Computed values

InGa2Al2Sb5 [R3m], (11-20) surface, 6.7 Å thin film / DFT (r2SCAN) (remark: doubtful: it includes the strain energy of another functional's geometry) / surface energy: 0.57 J/m²
Co2Ni2HfZrSi4 [C222] / SCAN (remark: doubtful: it includes the strain energy of another functional's geometry) / energy of formation: -0.79 eV per atom